Simulation summary

Within ωB97X-D3(BJ), the transition state of the gas-phase abstraction Rh(MeCp)(chd) + H → Rh(cyclo[C(CH2)CHCHCHCH])(chd) + H2 (doublet path; chd: 1,3-cyclohexadiene) is found to have a length of the C-H bond being cleaved of 1.29 Å, a Mayer bond order of the scissile carbon–hydrogen bond of 0.57, a forming H-H bond distance of 1.00 Å and a Mayer bond index of the incipient H–H bond of 0.41. the gas-phase abstraction Si(CH3)3(N(CH3)2) + CH3 → Si(CH3)3(N(CH2)(CH3)) + CH4 was studied in ωB97X-D3(BJ), where its length of the new carbon–hydrogen bond in the second reaction product equals 1.10 Å, its Mayer bond order of the second product's new carbon–hydrogen bond equals 1.00 and its Hirshfeld charge on C in the second product equals -0.17 e. the gas-phase abstraction Ni(tmeda)Cl2 + CH3 → Ni(CH3N(CH2)CH2CH2N(CH3)CH3)Cl2 + CH4 (tmeda: tetramethylethylenediamine) was studied in ωB97X-D3(BJ), where its d(C-H) for the reacting bond of reactant 1 equals 1.10 Å, its Mayer bond index for the C-H bond that reacts in the first reactant equals 0.94, its Ni Hirshfeld charge (first reactant) equals 0.28 e and its net atomic charge on the first reactant's reaction-site C from Hirshfeld population analysis equals -0.06 e. gas-phase abstraction from Zn(C₂H₅)₂ by CH₃ to form Zn(CH₃CH)(C₂H₅) and CH₄ was studied in ωB97X-D3(BJ), where its d(C-H) for the reacting bond of reactant 1 equals 1.11 Å, its Mayer bond index for the C-H bond that reacts in the first reactant equals 0.94, its Zn Hirshfeld charge (first reactant) equals 0.48 e and its net atomic charge on the first reactant's reaction-site C from Hirshfeld population analysis equals -0.26 e. Within ωB97X-D3(BJ), the transition state for CH₃CH₂SH + Si(O)(OSiH₃)₃ → CH₂CH₂SH + Si(OH)(OSiH₃)₃ in the gas phase (doublet path; second reactant: a molecular model of a non-bridging oxygen, which is an Si-O radical; surface modeled: silica) is found to have a length of the C-H bond being cleaved of 1.17 Å, a Mayer bond order of the scissile carbon–hydrogen bond of 0.80, a distance between the O and H atoms of the bond being made of 1.47 Å and a Mayer bond order of the forming O-H bond of 0.20. Within ωB97X-D3(BJ), the gas-phase reaction CH3CH2SH + Si(O)(OSiH3)3 → CH3CHSH + Si(OH)(OSiH3)3 (second reactant: a molecular model of a non-bridging oxygen, which is an Si-O radical; surface modeled: silica) is found to have a d(C-H) for the reacting bond of reactant 1 of 1.10 Å, a Mayer bond index for the C-H bond that reacts in the first reactant of 0.95 and a net atomic charge on the first reactant's reaction-site C from Hirshfeld population analysis of -0.09 e. Within ωB97X-D3(BJ), the reactant complex of the gas-phase abstraction Ir(EtCp)(cod) + H → Ir(cyclo[CH2CH2CHCHCH2CHCHCH])(EtCp) + H2 (doublet; cod: 1,5-cyclooctadiene) is found to have a C-H internuclear distance for the bond broken in going from reactants to products of 1.11 Å, a Mayer bond order of the reaction's scissile C–H bond of 0.93, an interatomic distance for the H-H bond made in the reaction of 5.32 Å and a H–H Mayer bond order (bond formed in the reaction) of 0.00. gaseous CH3CHCHC(CH3)O was studied in PBE0-D3(BJ), where its C-H internuclear distance equals 1.09 Å, its minimum C-C distance equals 1.330 Å, its longest C–C bond distance equals 1.51 Å and its C-O internuclear distance equals 1.21 Å. Within ωB97X-D3(BJ), gaseous CH3Cl (name: chloromethane) is found to have a C(center)–H(ligand) distance of 1.088 Å, a distance between the carbon and chlorine atoms of 1.777 Å, a Cl-C-H bond angle of 109 ° and a H-C-H bond angle of 110 °. the reactant complex of the gas-phase abstraction Ru(EtCp)(dmpd) + CH3 → Ru(cyclo[C(CH2CH2)CHCHCHCH])(dmpd) + CH4 (doublet; dmpd: 2,4-dimethylpentadienyl) was studied in ωB97X-D3(BJ), where its C-H internuclear distance for the bond broken in going from reactants to products equals 1.10 Å, its Mayer bond order of the reaction's scissile C–H bond equals 0.96, its r_C–H (bond formed during the reaction) equals 2.93 Å and its Mayer bond order for the carbon–hydrogen bond established in the course of the reaction equals 0.00. Within ωB97X-D3(BJ), gaseous CHClI2⁻ (doublet, in loosely held pieces, anion of: chlorodiiodomethane) is found to have a distance between the carbon and hydrogen atoms of 1.094 Å, a distance between the carbon and chlorine atoms of 1.699 Å and a shortest C–I interatomic distance of 2.047 Å. Within ωB97X-D3(BJ), the gas-phase abstraction Ru(dmbd)(CO)3 + Cl → Ru(CH3C(CH2)C(CH2)CH2)(CO)3 + HCl (dmbd: 2,3-dimethylbutadiene) is found to have a d(C-H) for the reacting bond of reactant 1 of 1.10 Å, a Mayer bond index for the C-H bond that reacts in the first reactant of 0.96, a Ru Hirshfeld charge (first reactant) of 0.29 e and a net atomic charge on the first reactant's reaction-site C from Hirshfeld population analysis of -0.11 e. the transition state of the gas-phase oxidative addition Pt(CH3)2(cod) + CH4 → PtH(CH3)3(cod) (singlet path; cod: 1,5-cyclooctadiene) was studied in ωB97X-D3(BJ), where its length of the C-H bond being cleaved equals 1.57 Å, its Mayer bond order of the scissile carbon–hydrogen bond equals 0.38, its distance between the Pt and C atoms of the bond being made equals 2.21 Å, its Mayer bond order of the forming Pt-C bond equals 0.67, its distance between the Pt and H atoms of the bond being made equals 1.61 Å and its Mayer bond order of the forming Pt-H bond equals 0.53. the entrance complex for the AlH(CH₂)(CH₃) + CH₄ abstraction channel of the gas-phase AlH(CH₃)₂ + CH₃ reaction (multiplicity = 2) was studied in ωB97X-D3(BJ), where its C-H internuclear distance for the bond broken in going from reactants to products equals 1.10 Å, its Mayer bond order of the reaction's scissile C–H bond equals 0.94, its r_C–H (bond formed during the reaction) equals 3.41 Å and its Mayer bond order for the carbon–hydrogen bond established in the course of the reaction equals 0.00. gas-phase abstraction from Zn(CH₃)₂ by CH₃ to form Zn(CH₂)(CH₃) and CH₄ was studied in ωB97X-D3(BJ), where its d(C-H) for the reacting bond of reactant 1 equals 1.10 Å, its Mayer bond index for the C-H bond that reacts in the first reactant equals 0.96, its Zn Hirshfeld charge (first reactant) equals 0.48 e and its net atomic charge on the first reactant's reaction-site C from Hirshfeld population analysis equals -0.32 e.